formula	space group	case	functional	net spin moment [Bohr magnetons per atom]
NiPt	I41/amd	(001) surface, 9.5 Å film	LDA	0.41